DFT results

TaVO₅ [P2₁/c], O self-interstitial (Oᵢ), under the most favorable growth conditions for the defect
functional: r²SCAN with HSE06 band edges
formation energy with the Fermi level at midgap: 2.51 eV